{"compound": "indium gallium oxide (amorphous, 1 In per 5 Ga)", "system": "Ga atom (bonded to 4 O at 1.82 to 1.89 Å) (the 2nd highest in coupling of 4 such), melt-quench model no. 4, without defects", "method": "HSE06 on r2SCAN geometries", "remark": "such values missed their lab check; a learned potential made the glass", "⁷¹Ga C_Q [MHz]": 14.4}
{"compound": "monoclinic zirconium dioxide", "space_group": "No. 14", "system": "Se atom occupying an O lattice site (Se_{O}), charge +3, spin 1/2, on the O site with 3 Zr at a mean 2.09 Å, about C1 symmetry, nucleus: Zr with 7 O at 2.03 to 2.30 Å and 1 Se at 3.54 Å, 3.54 Å from the atom with the most spin", "method": "DD-PBE0 on HSE06 geometries", "remark": "this charge is never the stable one", "net spin within the atom's Voronoi cell [electrons]": 0.004}
{"compound": "one Pt atom on free-standing monolayer 1H-MoS2 with one S vacancy in the upper face, at 4% biaxial tension", "method": "r2SCAN+rVV10", "remark": "this method missed its lab check", "depth of the deepest binding site below the free-atom energy (positive if bound) [eV]": 6.26, "saddle-point energy for permeation relative to the free atom [eV]": -2.47, "ΔE at the most stable site vs. bulk Pt [eV]": -0.15, "saddle-point energy for Pt permeation through the sheet, relative to bulk Pt [eV]": 3.64, "energy relative to an adatom on the pristine sheet at its deepest site [eV]": -2.86, "energy at the top of the pass-through path measured from the adatom state on the pristine monolayer [eV]": 0.93}
{"compound": "non-crystalline In–Ga–Zn oxide with [In]:[Ga]:[Zn] = 5:1:6", "system": "O atom (bonded to 3 In at 2.11 to 2.20 Å), melt-quench model no. 6, without defects", "method": "HSE06 on r2SCAN geometries", "remark": "such values missed their lab check; a learned potential made the glass", "oxygen-17 quadrupolar coupling C_Q [MHz]": 4.00}
{"compound": "hexagonal lanthana", "space_group": "No. 164", "system": "complex of an Y atom occupying a La lattice site and the O vacancy (Y_{La}–V_{O}), charge +1, spin 1/2, on the O site with 6 La at a mean 2.73 Å, about Cs symmetry, nucleus: La with 6 O at 2.30 to 2.72 Å, with the most spin, mean of 2 alike", "method": "hybrid DFT (HSE06)", "remark": "the isotropic part lacks core polarization", "¹³⁹La A-tensor principal component (smallest in magnitude) [MHz]": 106, "middle eigenvalue of the ¹³⁹La hyperfine interaction tensor (ordered by absolute value) [MHz]": 106, "principal ¹³⁹La hyperfine coupling of largest magnitude [MHz]": 173}
{"compound": "θ-aluminum oxide", "space_group": "No. 12", "system": "complex of a F atom occupying an O lattice site and a F atom occupying an O lattice site (F_{O}–F_{O}), charge +1, spin 1/2, on the O site with 3 Al at a mean 1.83 Å and the O site with 3 Al at a mean 1.79 Å, about C1 symmetry, nucleus: O with 3 Al at 1.75 to 1.86 Å, 3.39 Å from the atom with the most spin", "method": "PBEsol on HSE06 geometries", "remark": "this charge is never the stable one", "¹⁷O A_iso [MHz]": -69.0, "A_dip(¹⁷O) (A∥ = A_iso + 2A_dip) [MHz]": -6.41, "electric quadrupole interaction constant eQV_zz/h of O-17 [MHz]": 2.89, "net spin within the atom's Voronoi cell [electrons]": 0.056}
{"compound": "near-interface N_O plus F in an a-SiO₂/a-InGaZnO₄ stack", "system": "within non-crystalline InGaZnO₄, 1.3 Å from interface no. 1", "method": "DFT (r2SCAN)", "remark": "one site in one model; includes a wider rearrangement of the stack; a lower state of another sort isn't counted; an unsure charge correction; its depth differs with its charge; not checked against measurements", "binding energy of F relative to a free F atom (positive if bound), charge state +5 before and after binding [eV]": 2.96, "energy required to remove the F atom to a free atom, with the Fermi level at the VBM of amorphous InGaZnO₄ [eV]": 4.00, "detachment energy of fluorine as a free atom when the Fermi level lies at midgap of amorphous InGaZnO₄ [eV]": 4.73}
{"compound": "homogeneous gas-phase silylation step Al(CH₃)₃ + Si₂Cl₆ → Al(SiCl₃)(CH₃)₂ + SiCl₃CH₃", "method": "PW6B95-D3(BJ)//ωB97X-D3(BJ)", "remark": "not checked against measurements", "molar reaction enthalpy Δ_rH at T = 298 K [kJ mol⁻¹]": -36.5}
{"compound": "substitutional Rh at the Co site 1.9 Å below the Co/Si-terminated CoSi₂(110) surface", "method": "BEEF-vdW on rescaled rev-vdW-DF2 geometries", "remark": "the same calculation in rev-vdW-DF2 missed its lab check on pure metals", "formation energy of substitutional Rh on the Co site, referenced to solid Rh and ferromagnetic solid Co [eV]": 0.11, "energy of the impurity at this site relative to the same kind of site 3.8 Å deep (negative means more stable here) [eV]": 0.07}
{"compound": "gallium(III) nitride", "system": "complex of a Ca atom occupying a Ga lattice site and a F interstitial (Ca_{Ga}–Fᵢ), lowest-energy configuration for each charge state", "method": "DFT (r2SCAN)", "remark": "not checked against measurements", "ΔV_rel (q = -2, E_F = E_V) [Å^3]": 19.0, "relaxation volume (charge state -2, electron reservoir at the CBM) [Å^3]": 7.6, "strain derivative of the defect formation energy, dE_f/dε, for biaxial tension in the (001) plane, q = -2, E_F at the VBM [meV/%]": -341, "rate of change of the formation energy with uniaxial-stress tensile strain along [100], q = -2, Fermi energy at the valence band edge, lowest value over orientations [meV/%]": -124, "maximum strain derivative of the defect formation energy over orientations, uniaxial tension along [100], charge state -2, Fermi level at the VBM [meV/%]": -98}
{"compound": "2H-WSe2 (P63/mmc) with Si on 2.08% of the Se sites (6.7×10²⁰ cm⁻³)", "system": "bulk layered crystal, periodic array of neutral dopants, at the undoped r2SCAN+rVV10 lattice, no spin-orbit coupling", "method": "LAK on r2SCAN+rVV10 geometries", "remark": "not checked against measurements", "energy shift upon doping of the lowest component of the split valence band maximum [eV]": -0.074, "spectral weight of the lowest sublevel of the split valence band edge [%]": 86, "shift of the second-lowest VBM sublevel (doped − undoped) [eV]": 0.813, "spectral weight of the second-lowest sublevel of the split valence band edge [%]": 12}
{"compound": "indium gallium oxide (amorphous, 1 In per 2 Ga)", "system": "O atom (bonded to 1 In and 2 Ga; 2.74 Å from the defect) at an O vacancy holding two H (charge 0; as two H on metals; the missing O was bonded to 2 Ga; nearest metals Ga at 1.7 Å, Ga at 1.9 Å, Ga at 2.6 Å, In at 3.4 Å and In at 3.5 Å)", "method": "DFT (r2SCAN)", "remark": "such values missed their lab check; a learned potential made the glass; includes a lasting rearrangement of the glass", "oxygen-17 quadrupolar coupling C_Q [MHz]": 5.48, "EFG tensor asymmetry": 0.52}
{"compound": "Hf₀.₅Zr₀.₅O₂ (polar orthorhombic Pca2₁) doped with Y on 12.5% of the cation sublattice and charge-balanced by vacancies on 3.12% of O sites", "system": "epitaxial constraint: polar phase (111), biaxial strain +2%, orientation of lowest energy for this phase, 1 SQS, Hf₁₄Zr₁₄Y₄O₆₂", "method": "r2SCAN+rVV10", "remark": "the best-oriented polar phase is strongly distorted", "cell volume normalised by the number of cation sites [Å^3]": 34.79, "average in-plane normal stress, (σ_1 + σ_2)/2, tension positive [GPa]": 5.3}
{"compound": "interstitial H near the interface of Si3N4 on Si(111)", "system": "0.8 Å into the amorphous Si3N4 from interface 2, bonded to 1 N at charge +1, bonded to 1 Si at charge -1", "method": "hybrid DFT (HSE06)", "remark": "one site in one model; the H stays a proton, with its electrons on the stack's own atoms", "total spin magnetic moment (q = 0) [μ_B]": 1, "nearest-neighbour distance of the H atom (H–N), q = 0 [Å]": 1.003, "partial charge of the hydrogen atom from intrinsic atomic orbitals, charge state 0 [e]": 0.29, "maximum Hirshfeld spin moment on a single atom (Si), charge state 0 [μ_B]": 0.51}
{"compound": "the aqueous cleavage of the Si-O bond of Si(OSiH3)F2-OSiH3 (a cluster model of SiO2) by water (helped by H3PO4)", "system": "3 further explicit waters, etchant at 1 mol/L, associative path", "method": "LC-ωPBE-D3(BJ)/SMD//B3LYP-D4", "remark": "this method missed its lab check", "G(TS4) − G(separated reactants) for Si-O cleavage at 25 °C [kJ mol⁻¹]": 56.4}
{"compound": "a 4-atom Au cluster on monolayer 1T-SnS2", "system": "lowest form found, unreacted with the surface", "method": "rev-vdW-DF2", "remark": "the same calculation in r2SCAN+rVV10 missed its lab check; rests on an intact structure that is metastable against reacting with the surface", "energy released per atom when isolated adatoms aggregate into the cluster (positive if exothermic) [eV]": 0.60, "reaction energy for cluster(N) → cluster(N−1) + isolated adatom, all adsorbed [eV]": 0.48}